At the RPBE on r2SCAN geometries level, indium impurity atoms dissolved in ScAl [Pm-3m] (element-rich limits at μi = μi(pure element) or where a vacancy formation energy reaches zero, other compounds neglected) (remark: the same calculation in r2SCAN missed its lab check; this route is in doubt) shows an equilibrium activation energy of diffusion by Sc vacancies, from its most stable site (Sc-rich) of 4.07 eV, an equilibrium activation energy of diffusion by Al vacancies, from its most stable site (Sc-rich) of 2.72 eV, an equilibrium activation energy of diffusion by Sc vacancies, from its most stable site (Al-rich) of 1.47 eV and an equilibrium activation energy of diffusion by Al vacancies, from its most stable site (Al-rich) of 3.58 eV.